Calculated properties

Task: estimate the r²SCAN result for the palladium platinum sulfide PdPt<sub>31</sub>S<sub>32</sub> [#71].
Answer: volume per atom 18.7 Å^3/atom

Q: What does r²SCAN+rVV10 give for the silver gallium selenide AgGa<sub>5</sub>Se<sub>8</sub> [#38]?
A: The volume per atom is 24.3 Å^3/atom.

Task: estimate the r²SCAN result for La1 Ni1 O6 Te1 [#149].
Answer: volume per atom 13.1 Å^3/atom

Q: What does r²SCAN give for half-Heusler LiMgAs?
A: The volume per atom is 19.6 Å^3/atom.